Calculated properties

hexagonal La2O3 in No. 164, complex of Y on the La site and an O interstitial, q = -1, S = 1/2, approximate Cs symmetry
functional: DFT-HSE06
remark: this charge is never the stable one
summed spin population Σρ(La): -0.02 electrons
summed spin population Σρ(O): 1.01 electrons
summed spin population Σρ(Y): 0.00 electrons

monoclinic ZrO2 in P21/c, La on Zr's site next to Y on Zr's site, charge -1, spin 1/2, about C1 symmetry
functional: DFT-HSE06
remark: this charge is never the stable one
summed spin population Σρ(La): 0.03 electrons
summed spin population Σρ(O): 0.99 electrons
summed spin population Σρ(Y): -0.01 electrons
summed spin population Σρ(Zr): -0.02 electrons